* monoclinic Si₃O₆Se (space group Cm, no. 8): HSE06 hybrid DFT theoretical energy band gap 2.05 eV
* orthorhombic GaSbO₄ (space group Cmmm, no. 65): r2SCAN meta-GGA theoretical energy band gap 1.85 eV
* (100)-oriented orthorhombic silver mercury indium sulfide AgHgInS₃ surface (space group C222₁, no. 20): r²SCAN+rVV10 IP 5.84 eV
* hexagonal scandium niobium oxide ScNb₃O₆ (space group P6₃22, no. 182): r2SCAN meta-GGA K_0 173 GPa
* monoclinic lithium tantalum oxide LiTaO₃ (space group P2₁/c, no. 14): r2SCAN meta-GGA theoretical E_g^dir 4.67 eV; vs observed: LiTaO3 (R3c): smallest direct gap 4.9 eV (298 K)
* rhombohedral BiNF (space group R3m, no. 160): r²SCAN+rVV10 degree of current spin polarization (negative when minority-spin dominated) 0.00 %, v_F (rms) 2.73 10⁵ m/s, minimum plasma energy ħω_p over all directions 0.55 eV, electron mean free path–resistivity product λρ_0 42.0 10⁻¹⁶ Ω m², resistivity × electron MFP, best axis 28.9 10⁻¹⁶ Ω m², ρλ figure of merit along the least favorable axis 476.3 10⁻¹⁶ Ω m²
* rhombohedral Ti-Ta compound TiTa₃ (space group R3m, no. 160): PBEsol with the coupling to phonons, with spin-orbit coupling Sommerfeld coefficient with SOC 25.21 mJ/(mol K²)
* (101)-oriented tetragonal Hg₂GeSiP₄ surface (space group I4̄, no. 82): r2SCAN meta-GGA (remark: may be polar) surface energy 0.71 J/m^2
* (101̄1)-oriented rhombohedral YBiZrO₄Se surface (space group R3m, no. 160): r²SCAN+rVV10 surface energy 0.88 J/m^2
* hexagonal lanthanum rhodium silicide La₂RhSi₃ (space group P6/mmm, no. 191): r2SCAN meta-GGA bandwidth of hyperbolic dispersion 0.00 eV, C*_ab 4, lightness L* 75, CIELAB red–green component 0.00, b* value 4, lowest of the three principal plasma energies 2.61 eV
* cubic strontium molybdenum oxide SrMoO₃ (space group Pm3̄m, no. 221): DFT-LDA theoretical energy band gap 0.00 eV
* monoclinic RbKSi₆As₆ (space group Pm, no. 6): r2SCAN meta-GGA r2SCAN electronic dielectric constant 7.59
* LiY2NCl2 (space group P-3m1): r²SCAN+D4 crystal density 4.27 g/cc, decomposition energy ΔE_d (compound minus competing phases) 73 meV atom⁻¹, density of states at the Fermi level 0.18 per eV per atom
* rhombohedral chromium ruthenium carbide Cr₄RuC₄ (space group R3m, no. 160): r2SCAN meta-GGA shear modulus G 218 GPa, Young's modulus E 517 GPa
* rhombohedral magnesium aluminum nitride Mg₃AlN₃ (space group R3m, no. 160): Meep, on r²SCAN with the gap of HSE06 wire-grid extinction ratio (ER) at λ = 193 nm 38.2 dB, WGP transmittance at 193 nm 27 %
* tetragonal Li-In-Ga compound LiInGa₂ (space group P4/mmm, no. 123): r2SCAN meta-GGA shear modulus G 19 GPa, Young's modulus E 51 GPa